Computed values

Compound & System & Method & Remark & Mean ICOHP of the intact back bonds to Cu before the modification (surface Cu bonded to 1 F of the added atoms) [eV] & Mean ICOHP of the intact back bonds to Cu after the modification (surface Cu bonded to 1 F of the added atoms) [eV] \\
\hline
F/Cu(110) with 5.6 F atoms nm⁻² adsorbed on the originally clean surface & surface unit cell of 0.72 nm² & r2SCAN+rVV10 & from a provisional projection & -0.93 & -0.83 \\